Calculated properties

We ran HSE06 on AlCu2InO4 (P-3m1) (under biaxial strain of -2.4% in the (0001) plane, other dimensions fixed) and found that its calculated smallest direct gap is 3.474 eV.

When La2O3 (P-3m1) (-1.2% (10-10) biaxial strain) is calculated with HSE06@PBE, the calculated smallest direct gap is 5.789 eV. When La2O3 (C-form, Ia-3) is measured, the optical gap is 5.6 eV (film, onset of strong absorption, UV absorption edge).

We ran WC on PbCd2Te3 (P3m1) and found that its calculated smallest direct gap is 1.095 eV.

When ZnSiN2 (R3m) is calculated with WC, the calculated smallest direct gap is 0.705 eV.